Calculated properties

| formula | symmetry | method | result |
|---|---|---|---|
| CsMoO₆P | Fddd | r²SCAN | mean Bader charge (Cs) 0.92 e; mean Bader charge (Mo) 2.85 e; mean Bader charge (P) 3.88 e; mean Bader charge (O) -1.28 e |
| C₁₁H₁₀Cl₂CuIN₂S₂ | P1̄ | r2SCAN+rVV10 | mean Bader charge (Cl) -0.25 e |
| PdAuSb₄ (palladium gold antimonide) | P2₁/c | r²SCAN | mean Bader charge (Pd) -0.52 e; mean Bader charge (Au) -0.69 e; mean Bader charge (Sb) 0.30 e |
| Ac-Hg-Al compound AcHg₂Al₂ | P4/nmm | r²SCAN | mean Bader charge (Ac) 1.67 e; mean Bader charge (Hg) -1.86 e; mean Bader charge (Al) 1.03 e |
| La-Sc-Ru compound LaSc₂Ru | P4/mmm | r²SCAN | mean Bader charge (La) -0.24 e; mean Bader charge (Sc) 1.27 e; mean Bader charge (Ru) -2.30 e |
| Y₅Co₂Si (yttrium cobalt silicide) | I4/mcm | r²SCAN | mean Bader charge (Y) 1.31 e; mean Bader charge (Co) -2.00 e; mean Bader charge (Si) -2.54 e |
| Cl₄GaSb₂Te₂ | P1̄ | r2SCAN+rVV10 | mean Bader charge (Ga) 1.64 e; mean Bader charge (Sb) 0.62 e; mean Bader charge (Te) -0.21 e; mean Bader charge (Cl) -0.61 e |
| CaRuIrB₂ (calcium ruthenium iridium boride) | I4̄m2 | r²SCAN | mean Bader charge (Ca) 1.46 e; mean Bader charge (Ru) -0.35 e; mean Bader charge (Ir) -0.86 e; mean Bader charge (B) -0.12 e |
| La-Ir compound La₃Ir | Pnma | r²SCAN | mean Bader charge (La) 0.74 e; mean Bader charge (Ir) -2.23 e |
| AsPtTe₄ | C2/m | r2SCAN+rVV10 | mean Bader charge (Pt) -0.41 e; mean Bader charge (As) 0.06 e; mean Bader charge (Te) 0.09 e |
| Ta3Mo2Mn | Cmmm | r²SCAN | mean Bader charge (Ta) 0.62 e; mean Bader charge (Mo) -0.62 e; mean Bader charge (Mn) -0.64 e |
| FeNi₈B₂ (iron nickel boride) | C2/m | r²SCAN | mean Bader charge (Fe) 0.50 e; mean Bader charge (Ni) 0.00 e; mean Bader charge (B) -0.25 e |
| As₂Li₈Po | Immm | r²SCAN | mean Bader charge (Li) 0.86 e; mean Bader charge (As) -2.54 e; mean Bader charge (Po) -1.83 e |
| Sc2Ir5InSi2 | P4/mbm | r²SCAN | mean Bader charge (Sc) 1.73 e; mean Bader charge (Ir) -1.39 e; mean Bader charge (In) 0.73 e; mean Bader charge (Si) 1.37 e |
| La3Fe2Si7 | Cmmm | r²SCAN | mean Bader charge (La) 1.41 e; mean Bader charge (Fe) -0.43 e; mean Bader charge (Si) -0.48 e |
| Ba-Sr-Ga-Al compound BaSrGa₂Al₂ | P4mm | r²SCAN | mean Bader charge (Ba) 1.08 e; mean Bader charge (Sr) 1.27 e; mean Bader charge (Ga) -1.63 e; mean Bader charge (Al) 0.46 e |
| TiNbAuGa | Pmmm | r²SCAN | mean Bader charge (Ti) 1.28 e; mean Bader charge (Nb) 0.61 e; mean Bader charge (Au) -1.54 e; mean Bader charge (Ga) -0.35 e |
| CsNaMgTe₂ (cesium sodium magnesium telluride) | C2/m | r2SCAN+rVV10 | mean Bader charge (Cs) 0.78 e; mean Bader charge (Na) 0.81 e; mean Bader charge (Mg) 1.60 e; mean Bader charge (Te) -1.59 e |
| C₁₂H₁₁Cl₂HgNO₃ | P1̄ | r2SCAN+rVV10 | mean Bader charge (N) -1.30 e; mean Bader charge (H) 0.09 e; mean Bader charge (Hg) 0.94 e; mean Bader charge (C) 0.33 e; mean Bader charge (O) -1.18 e; mean Bader charge (Cl) -0.52 e |
| Y4ZrIr5 | P4/mmm | r²SCAN | mean Bader charge (Y) 1.69 e; mean Bader charge (Zr) 1.79 e; mean Bader charge (Ir) -1.71 e |
| ScIr₃Ge₇ (scandium iridium germanide) | R3̄c | r²SCAN | mean Bader charge (Sc) 1.72 e; mean Bader charge (Ir) -1.13 e; mean Bader charge (Ge) 0.24 e |
| AgIn₃IrPdY₃ | P6̄ | r²SCAN | mean Bader charge (Y) 1.68 e; mean Bader charge (Ir) -2.08 e; mean Bader charge (Pd) -1.35 e; mean Bader charge (Ag) -0.89 e; mean Bader charge (In) -0.24 e |
| Ca-Mg-Ni compound CaMg₃Ni | Cmmm | r²SCAN | mean Bader charge (Ca) 1.27 e; mean Bader charge (Mg) 0.75 e; mean Bader charge (Ni) -3.52 e |
| Sr-Sn compound Sr₃Sn₄ | Cmcm | r²SCAN | mean Bader charge (Sr) 1.35 e; mean Bader charge (Sn) -1.01 e |